compound & symmetry & case & theory & frequency of the lowest Γ-point optical mode (negative values denote imaginary frequencies) [cm^-1] \\
\hline
orthorhombic Zr2Fe2Al & #71 & -3% strain applied along the [100] axis & SevenNet-l3i5 (machine-learned potential) & 121.6 \\